According to GGA-PBEsol, Si in P63/mmc has a density of states within about 0.2 eV of the Fermi energy of 0.392 states/eV per atom. According to PET-OMat-S (machine-learned potential), WSO6 in P4mm (remark: doubtful: it relaxed to a cell whose proportions differ from the given one's by over 8%; without LO-TO splitting) has a highest-frequency Γ mode without LO–TO splitting of 1246 1/cm. At the AM05 level, CeOS in F-43m shows a hole effective mass (harmonic mean over directions) of 1.198 m_0. At the GGA-PBEsol level, Al3V3N8 in Pm (+1.5% biaxial strain in the (100) plane) shows a calculated band gap of 0.43 eV.